{"formula": "high-temperature germanium disulfide (001) surface", "xc": "r²SCAN+rVV10", "surface energy [J/m²]": 0.10}
{"formula": "Hg3BeTe4 (110) surface", "sg": "P-43m, cubic", "xc": "r²SCAN", "surface energy [J/m²]": 0.18}
{"formula": "LuSc3Mn4Si4 (001) surface", "sg": "Pm, monoclinic", "xc": "r²SCAN", "surface energy [J/m²]": 1.85}
{"formula": "Sc6Bi5Te (131) surface", "sg": "C2/m, monoclinic", "xc": "PBEsol", "surface energy [J/m²]": 0.52}
{"formula": "Pb15Tm8CdSb8O48 (1-10) surface", "sg": "P1, triclinic", "xc": "r²SCAN", "surface energy [J/m²]": 0.83}
{"formula": "CaSnTeO6 (11-22) surface", "sg": "P312, trigonal", "xc": "r²SCAN", "surface energy [J/m²]": 1.15}
{"formula": "Sr2Nb5O9 (201) surface", "sg": "P4/mmm, tetragonal", "xc": "r²SCAN", "surface energy [J/m²]": 1.45}
{"formula": "Ca5Ni2Sb", "sg": "I4/mcm", "case": "(001) surface, no spin", "xc": "r²SCAN", "surface energy [J/m²]": 0.64}
{"formula": "La2Ni4SnSb3 (113) surface", "sg": "P-4m2, tetragonal", "case": "non-spin-polarized", "xc": "r²SCAN", "surface energy [J/m²]": 1.06}
{"formula": "Rb3Bi2I6Br3 (001) surface", "sg": "P21/c, monoclinic", "xc": "r²SCAN+rVV10", "surface energy [J/m²]": 0.14}
{"formula": "Sr2Ca2In2N (112) surface", "sg": "I41/amd, tetragonal", "xc": "r²SCAN", "surface energy [J/m²]": 0.71}
{"formula": "Fe2O2(TeO3)", "sg": "P21/c, monoclinic", "case": "(110) slab", "xc": "r²SCAN+U", "surface energy [J/m²]": 0.77}
{"formula": "Sn2TaNb(PO4)6 (0001) surface", "sg": "R3, rhombohedral", "xc": "r²SCAN", "surface energy [J/m²]": 0.95}
{"formula": "TbMn4Al8", "sg": "I4/mmm", "case": "(100) surface", "xc": "r²SCAN", "surface energy [J/m²]": 1.55}
{"formula": "MgCoOS (21-30) surface", "sg": "P63mc, hexagonal", "xc": "r²SCAN+rVV10", "surface energy [J/m²]": 0.94}
{"formula": "SrIBr", "sg": "Pnma", "case": "(210) surface", "xc": "r²SCAN+rVV10", "surface energy [J/m²]": 0.37}
{"formula": "Na4HgSe3 (100) surface", "sg": "Cc, monoclinic", "xc": "r²SCAN+rVV10", "remark": "perhaps lowered by a distortion", "surface energy [J/m²]": 0.30}
{"formula": "Co7Al3", "sg": "C2/m", "case": "(510) surface", "xc": "r²SCAN", "surface energy [J/m²]": 2.26}
{"formula": "WIn3Al8Sb12 (101) surface", "sg": "P1, triclinic", "xc": "r²SCAN+rVV10", "surface energy [J/m²]": 0.66}
{"formula": "Ag2HgGeTe4 (101) surface", "sg": "I-4, tetragonal", "xc": "r²SCAN+rVV10", "surface energy [J/m²]": 0.34}
{"formula": "Zn2InGaO5 (10-12) surface", "sg": "P63/mmc, hexagonal", "xc": "r²SCAN", "surface energy [J/m²]": 1.31}
{"formula": "Zr2TaGe2 (111) surface", "sg": "P4/mbm, tetragonal", "xc": "r²SCAN", "surface energy [J/m²]": 2.08}
{"formula": "Sr3Rh2Sn7 (101) surface", "sg": "Cmmm, orthorhombic", "xc": "r²SCAN", "surface energy [J/m²]": 0.73}
{"formula": "CuZn2AlSe4 (103) surface", "sg": "I-4, tetragonal", "xc": "r²SCAN", "surface energy [J/m²]": 0.55}
{"formula": "LaLuSe3 (130) surface", "sg": "Cmcm, orthorhombic", "xc": "r²SCAN+rVV10", "surface energy [J/m²]": 0.72}
{"formula": "BaAg6Sn2 (103) surface", "sg": "P4/mmm, tetragonal", "xc": "r²SCAN+rVV10", "surface energy [J/m²]": 0.93}
{"formula": "La2(SeO3)3", "sg": "Pnma", "case": "(011) surface", "xc": "r²SCAN", "surface energy [J/m²]": 0.32}
{"formula": "ZrNbCo4 (311) surface", "sg": "F-43m, cubic", "xc": "r²SCAN", "surface energy [J/m²]": 2.45}
{"formula": "DyCu4Hg (331) surface", "sg": "F-43m, cubic", "xc": "r²SCAN", "surface energy [J/m²]": 1.58}
{"formula": "magnesium pyrovanadate (011) surface", "sg": "C2/c, monoclinic", "xc": "r²SCAN", "surface energy [J/m²]": 0.69}
{"formula": "NaIrO3 (010) surface", "sg": "Cmcm, orthorhombic", "xc": "PBEsol", "surface energy [J/m²]": 0.67}
{"formula": "Y7Rh2Te2 (011) surface", "sg": "Imm2, orthorhombic", "xc": "r²SCAN", "surface energy [J/m²]": 0.73}